Within ωB97X-D3(BJ), gaseous AlHCl2⁻ (doublet, anion of: dichlorohydridoaluminium) is found to have a zero-point energy of 0.240 eV.
gaseous Ni(PH3)⁻ (doublet, anion of: (phosphine)nickel) was studied in ωB97X-D3(BJ), where its zero-point energy equals 0.673 eV, its lowest harmonic wavenumber equals 134 cm-1 and its highest harmonic wavenumber equals 2473 cm-1.
Within ωB97X-D3(BJ), gaseous Sb(OH) (name: hydroxoantimony) is found to have a zero-point energy of 0.330 eV.
Within ωB97X-D3(BJ), gaseous CoCl2(py)⁻ (triplet, anion of: dichloro(pyridine)cobalt) is found to have a zero-point energy of 2.521 eV.
gaseous CaH2⁺ (doublet, rearranged, cation of: calcium dihydride) was studied in ωB97X-D3(BJ), where its zero-point energy equals 0.314 eV.
Within ωB97X-D3(BJ), gaseous OsO2F2⁻ (doublet, anion of: difluorodioxoosmium) is found to have a zero-point energy of 0.260 eV, a lowest harmonic wavenumber of 64 cm-1 and a highest harmonic wavenumber of 1041 cm-1.
gaseous Ru(dmbd)(CO)2⁺ (doublet, cation of: dicarbonyl(2,3-dimethylbutadiene)ruthenium) was studied in ωB97X-D3(BJ), where its zero-point energy equals 4.405 eV.
gaseous Zn(SiMe3)⁻ (singlet, anion of: (trimethylsilyl)zinc) was studied in ωB97X-D3(BJ), where its zero-point energy equals 2.980 eV.
gaseous FeOF⁻ (quintet, anion of: fluorooxoiron) was studied in ωB97X-D3(BJ), where its zero-point energy equals 0.103 eV.
Within ωB97X-D3(BJ), gaseous Mn(O2CH)2 (name: bis(formato)manganese) is found to have a zero-point energy of 1.290 eV.
Within ωB97X-D3(BJ), gaseous Zn(NHtBu)2 (name: bis(tert-butylamido)zinc) is found to have a zero-point energy of 7.523 eV.
gaseous NMe2Pr⁺ (doublet, cation of: N,N-dimethylpropylamine) was studied in ωB97X-D3(BJ), where its zero-point energy equals 4.835 eV.
gaseous MoCl3(NCMe)2 (name: bis(acetonitrile)trichloromolybdenum) was studied in ωB97X-D3(BJ), where its zero-point energy equals 2.685 eV.
gaseous SeF5⁺ (singlet, cation of: selenium pentafluoride) was studied in ωB97X-D3(BJ), where its zero-point energy equals 0.400 eV, its lowest harmonic wavenumber equals 143 cm-1 and its highest harmonic wavenumber equals 872 cm-1.
gaseous Nb(SH)3⁺ (doublet, cation of: tris(sulfanyl)niobium) was studied in ωB97X-D3(BJ), where its zero-point energy equals 0.741 eV, its lowest harmonic wavenumber equals 74 cm-1 and its highest harmonic wavenumber equals 2709 cm-1.
gaseous SiEtF (name: ethylfluorosilicon) was studied in ωB97X-D3(BJ), where its zero-point energy equals 1.826 eV.
Within ωB97X-D3(BJ), gaseous Zr(NMe2)3⁻ (singlet, anion of: tris(dimethylamido)zirconium) (remark: more diffuse functions might bind the anion more) is found to have a zero-point energy of 6.594 eV.
gaseous WOCl4(OH2)⁻ (doublet, anion of: aquatetrachlorooxotungsten) was studied in ωB97X-D3(BJ), where its zero-point energy equals 0.916 eV.
Within ωB97X-D3(BJ), gaseous Si(SiH3)Cl2 (name: dichloro(silyl)silicon) is found to have a zero-point energy of 0.785 eV, a lowest harmonic wavenumber of 98 cm-1 and a highest harmonic wavenumber of 2269 cm-1.
gaseous RhH(PF3)2⁺ (doublet, cation of: hydridobis(trifluorophosphine)rhodium) was studied in ωB97X-D3(BJ), where its zero-point energy equals 0.799 eV.
gaseous TiClBr2 (name: dibromochlorotitanium) was studied in ωB97X-D3(BJ), where its zero-point energy equals 0.087 eV.
Within ωB97X-D3(BJ), gaseous SiF(OEt)⁺ (doublet, cation of: ethoxofluorosilicon) is found to have a zero-point energy of 2.014 eV.
Within ωB97X-D3(BJ), gaseous Ir(CO)2(NO) (name: dicarbonyl(nitrosyl)iridium) is found to have a zero-point energy of 0.651 eV, a lowest harmonic wavenumber of 33 cm-1 and a highest harmonic wavenumber of 2189 cm-1.
gaseous Co(CO)(NO)(PH3) (name: carbonyl(nitrosyl)(phosphine)cobalt) was studied in ωB97X-D3(BJ), where its zero-point energy equals 1.159 eV.
Within ωB97X-D3(BJ), gaseous Hhfac⁻ (doublet, anion of: hexafluoroacetylacetone (enol)) is found to have a zero-point energy of 2.033 eV.
Within ωB97X-D3(BJ), gaseous dmae⁺ (singlet, rearranged, cation of: 2-dimethylaminoethoxyl radical) is found to have a zero-point energy of 3.963 eV.
Within ωB97X-D3(BJ), gaseous SiF2(SH)⁺ (singlet, cation of: difluoro(sulfanyl)silicon) is found to have a zero-point energy of 0.457 eV, a lowest harmonic wavenumber of 205 cm-1 and a highest harmonic wavenumber of 2678 cm-1.
gaseous GaMe(hfac)⁺ (singlet, cation of: (hexafluoroacetylacetonato)(methyl)gallium) was studied in ωB97X-D3(BJ), where its zero-point energy equals 2.866 eV.
gaseous GeFBr3⁻ (doublet, anion of: tribromofluorogermane) was studied in ωB97X-D3(BJ), where its zero-point energy equals 0.113 eV, its lowest harmonic wavenumber equals 18 cm-1 and its highest harmonic wavenumber equals 642 cm-1.
Within ωB97X-D3(BJ), gaseous CrO2Cl2 (name: dichlorodioxochromium) is found to have a zero-point energy of 0.288 eV, a lowest harmonic wavenumber of 144 cm-1 and a highest harmonic wavenumber of 1168 cm-1.
gaseous BMeI2⁻ (doublet, anion of: diiodo(methyl)borane) was studied in ωB97X-D3(BJ), where its zero-point energy equals 1.104 eV, its lowest harmonic wavenumber equals 98 cm-1 and its highest harmonic wavenumber equals 3098 cm-1.
Within ωB97X-D3(BJ), gaseous Nb(O)Me (name: methyloxoniobium) is found to have a zero-point energy of 1.006 eV, a lowest harmonic wavenumber of 136 cm-1 and a highest harmonic wavenumber of 3146 cm-1.